Calculated properties

Task: estimate the TPSSh result for Pb2CdSnSe4 (#166).
Answer: calculated energy band gap 0.59 eV

In experiments on Mg0.5Zn0.5O (alloy), the band gap is 4.5 eV (film).
Q: What does Hartree-Fock give for MgZnO2 (P-6m2) (at 4 GPa)?
A: The calculated energy band gap is 11.74 eV.